DFT results

PET-OMat-S (machine-learned potential) gives intermetallic Ru3Co2 (I4/mmm, #139) (-2.4% uniaxial strain along [001]) a total energy per atom referenced to zero strain of 5.579 meV atom⁻¹ and a uniaxial stress σ (positive in tension) of -5.509 GPa.
PET-OMAD-S (machine-learned potential) gives titanium indium nitride (Ti2InN) (P63/mmc, #194) (-0.8% uniaxial strain along [1-100]) a total energy per atom referenced to zero strain of 0.440 meV atom⁻¹ and a uniaxial stress σ (positive in tension) of -1.337 GPa.
rev-vdW-DF2 predicts that Sn2ZrS4Se2 (Cm, #8) (+2.4% uniaxial strain along [010]) has a total energy per atom referenced to zero strain of 4.211 meV atom⁻¹ and a uniaxial stress σ (positive in tension) of 2.309 GPa.
HSE06 gives intermetallic Ni5In3 (Cmmm, #65) (+1.6% biaxial strain in the (010) plane, other dimensions held) a total energy per atom referenced to zero strain of 6.814 meV atom⁻¹ and a ⟨σ_∥⟩ (tension positive) of 4.523 GPa.
PET-OMat-S (machine-learned potential) predicts that Mn2SiGe (P21, #4) (+1.6% biaxial strain in the (001) plane, other dimensions held) has a total energy per atom referenced to zero strain of 5.147 meV atom⁻¹ and a ⟨σ_∥⟩ (tension positive) of 3.921 GPa.
PBEsol gives epsilon-Fe3Ge (-1.2% biaxial strain in the (0001) plane) (remark: doubtful) a total energy per atom referenced to zero strain of 4.815 meV atom⁻¹.
PET-OMat-S (machine-learned potential) gives platinum palladium nickel silicide (PtPd3Ni2Si3) (Amm2, #38) (-0.75% biaxial strain in the (001) plane) a total energy per atom referenced to zero strain of 0.924 meV atom⁻¹ and a ⟨σ_∥⟩ (tension positive) of -1.509 GPa.
GFN1-xTB (tight binding) gives titanium niobium vanadium nitride (TiNbV2N4) (P4/mmm, #123) (+2% biaxial strain in the (110) plane, other dimensions held) a total energy per atom referenced to zero strain of 9.568 meV atom⁻¹ and a ⟨σ_∥⟩ (tension positive) of 8.383 GPa.
r2SCAN predicts that HfCu2SSe2 (C2/m, #12) (+2.4% uniaxial strain along [010], other dimensions held) has a total energy per atom referenced to zero strain of 4.028 meV atom⁻¹ and a uniaxial stress σ (positive in tension) of 2.821 GPa.
PET-OMAD-S (machine-learned potential) predicts that intermetallic Ru3Ir (P3m1, #156) (-3.6% biaxial strain in the (0001) plane) has a total energy per atom referenced to zero strain of 84.13 meV atom⁻¹ and a ⟨σ_∥⟩ (tension positive) of -30.53 GPa.
SevenNet-0 (machine-learned potential) predicts that Mg4Pt2GaSn (P-6m2) (+1% uniaxial strain along [1-100], other dimensions held) has a total energy per atom referenced to zero strain of 0.837 meV atom⁻¹ and a uniaxial stress σ (positive in tension) of 1.392 GPa.
SevenNet-l3i5 (machine-learned potential) gives stannite-type copper cadmium tin selenide (-2% uniaxial strain along [100]) a total energy per atom referenced to zero strain of 0.909 meV atom⁻¹ and a uniaxial stress σ (positive in tension) of -0.549 GPa.